Calculated properties

crystal & symmetry & theory & elastic constant C44 [GPa] & Poisson's ratio (Hill average) & Vickers hardness (empirical estimate) [GPa] & longitudinal speed of sound in a polycrystal [km/s] & transverse speed of sound in a polycrystal [km/s] & elastic Debye temperature [K] \\
\hline
ordered In$_{0.8}$Ga$_{0.2}$As$_{0.4}$Sb$_{0.6}$ & R3m, No. 160 & PET-OMat-S (machine-learned potential) & 18.85 & 0.284 & 3.129 & 3.586 & 1.970 & 204.9 \\